compound  system  method  calculated bandgap energy [eV]
anosovite-type Ta₃N₅  -3% uniaxial strain parallel to [100]  HSE06@PBE  2.59